Computed values

CoPt3 (R-3m), (11-20) surface, 8.2 Å film by GGA-PBEsol => surface energy γ 2.43 J m-2
rhombohedral Ga2Ag2Mg2Ba(10-11) (R-3m, rhombohedral), slab thickness = 3.9 Å by HSE (remark: doubtful: it includes the strain energy of another functional's geometry) => surface energy γ 0.79 J m-2
ZrMn2P2 (I4/mmm), (100) surface, 7.6 Å film by r2SCAN-L (remark: doubtful: it includes the strain energy of another functional's geometry) => surface energy γ 2.39 J m-2
tetragonal Al3Co2Ti(110) (P4/mmm, tetragonal), slab thickness = 7.9 Å by r²SCAN => surface energy γ 2.03 J m-2